Computed values

| Crystal | Symmetry | Case | Theory | Remark | Result |
|---|---|---|---|---|---|
| gaseous Cu(NMe2)⁻ | - | doublet, anion of: (dimethylamido)copper | ωB97X-D3(BJ) | - | net Hirshfeld charge on the Cu atom -0.37 e; Hirshfeld charge on the NMe2 ligand -0.63 e; Hirshfeld spin population on the Cu atom 0.91; sum of Hirshfeld atomic spin populations over the dimethylamido ligand 0.09 |
| bare ruthenium(0001) | - | reaction AlCl3 → AlCl2* + Cl* at a full inhibitor layer of (dimethylamino)trimethylsilane (bound by SiMe3(NMe2) → SiC5H14N* + ½ H2; 1.9 per nm²), less one molecule per cell,, 1.57 nm² periodic slab model | r2SCAN+rVV10 | not checked against measurements | reaction energy from the separated reactants to the adsorbed products -3.20 eV |
| gas-phase reaction Zn(iPr-amd)2 → Zn(iPr-amd) + iPr-amd | - | iPr-amd: N,N'-diisopropylacetamidinato | a collision-limit estimate on ωB97M-V//PBE0-D3(BJ) | not checked against measurements | log₁₀ of the upper-bound high-pressure-limit rate coefficient in s⁻¹ at 200 °C -20.4; log₁₀ of the upper-bound high-pressure-limit rate coefficient in s⁻¹ at 300 °C -13.1; log₁₀ of the upper-bound high-pressure-limit rate coefficient in s⁻¹ at 400 °C -7.9 |
| cubic Laves phase Al₂Ca | - | after r2SCAN structural relaxation | PBEsol + Boltzmann transport with a constant mean free path | the same calculation in r2SCAN missed its lab check | ordinary RH at 295 K (low-field limit, negative if electron-like) 3.14 ×10⁻¹⁰ m³/C |
| a single Ir adatom at an A step (with a square microfacet), with Cu in every second site of its edge, of Ir(111) | - | - | RPBE | the same calculation in r2SCAN+rVV10 missed its lab check on metal adatoms; the added element's arrangement is assumed | adatom adsorption energy at the lower step edge, referenced to the isolated atom (negative if bound) -5.912 eV |
| the gas-phase reaction CH2CHCHCH2 → CH2CHCCH2 + H | - | - | PBE0-D3(BJ) | - | reaction enthalpy at 298 K 398.1 kJ/mol; entropy of reaction at 298 K and 1 bar 129 J/(mol K) |
| copper | Fm3̄m, no. 225 | [010]-oriented step edge on the (100) face, 8-fold coordinated Cu atom (neighbors within 3.03 Å) on the stepped (301) surface with 5.3 Å wide terraces and unreconstructed single-layer steps | PBEsol | - | displacement Δz from the ideal bulk site along the outward normal of the vicinal surface -0.07 Å; average bond length change relative to bulk -1.4 %; centre of the occupied d band (εd − EF) -2.47 eV |
| Ge(001)-(2×1)-H surface | - | reaction GeH4(g) + H* → GeH3* + H2(g) (exchange with a surface group; the molecule's Ge atom gives one of its own H atoms to the leaving group, and takes the surface's) at a surface Ge atom, 2.56 nm² simulation cell | rev-vdW-DF2//r2SCAN+rVV10 | not checked against measurements; a lower path may exist | transition-state energy relative to the adsorbed state 1.93 eV; relative energy of the transition state (zero = separated reactants) 1.74 eV; energy barrier of the reverse surface reaction, from adsorbed products 2.25 eV; Ea,overall incl. desorption (largest energy increase from any state to a later one) 1.93 eV |